Task: estimate the r²SCAN result for Mn<sub>3</sub>InC (#221) (remark: doubtful: it includes the strain energy of another functional's geometry).
Answer: formation energy per atom 0.0 eV atom⁻¹